First-principles data

a 3-atom Rh cluster on TiN(111), with a full layer of O in the places of the next N, and H on one O in three (unreacted with the surface) was studied in RPBE (remark: the same calculation in r2SCAN+rVV10 missed its lab check; rests on an intact structure that is metastable against reacting with the surface; its magnetic state differs between methods; an idealized termination), where its energy of the heaped or upright form less the flat-lying form equals -0.91 eV.